Crystal, Symmetry, Case, Method, Result, experiment
TaHfSrTlO6, "R3, #146", -, r²SCAN, total magnetic moment per atom 0.00 μB per atom, -
intermetallic V11Ga5, "I422, #97", -, PBE, total magnetic moment per atom 0.00 μB per atom, -
WOs2B6 (tungsten osmium boride), "P63/mmc, #194", -, PBE, atomic volume 9.2 Å^3/atom, -
Eu2AlTaO6, R-3, -, r²SCAN, formation energy -3.33 eV/atom, -
ordered SrHfTe2.5Se0.5, "Pmc21, #26", -, r2SCAN+rVV10, formation energy -1.42 eV/atom, -
Cu4TiS4 (copper titanium sulfide), "I-42m, #121", -, DD-r2SCANH with spin-orbit coupling, lowest direct band-to-band transition energy minus band gap in DD-r2SCANH 0.30 eV, -
Y-type hexaferrite Fe6CoBaO11, -, -, r2SCAN+U, total magnetic moment per atom 0.37 μB per atom, saturation moment per atom = 0.258 μB (Y-type hexaferrite)
skutterudite Ru4EuP12, -, -, r²SCAN, site magnetic moment (max.) 6.65 μB; spontaneous magnetization 0.30 T; Fermi-level spin polarization magnitude 50 %; energy change from FM to the most stable non-FM ordering 7 meV per magnetic atom, "saturation moment per atom = 0.35 μB (filled skutterudite, single crystal, 2 K, near saturation at 0.3 T)"
Gd2Te3 (gadolinium telluride), "R-3, #148", -, r2SCAN+rVV10, calculated minimum vertical gap between the valence and conduction bands 1.62 eV, -
NaLiSnSe2, Pmn21, -, HSEsol, calculated minimum vertical gap between the valence and conduction bands 0.68 eV; crystallographic density D_x 4.52 g/cc, -
K4Li6Cd2S7 (potassium lithium cadmium sulfide), "I-4m2, #119", -, r2SCAN+rVV10, formation energy -1.29 eV/atom, -
BaMg2Mo3O12 (barium magnesium molybdenum oxide), "R-3c, #167", "gap: HSE06, wavelength: 325, thickness: 500", "r2SCAN+U with independent particles and HSE06's gap, at long wavelengths", zero-frequency IPA refractive index n(0) 1.81; static birefringence Δn (IPA) 0.027, -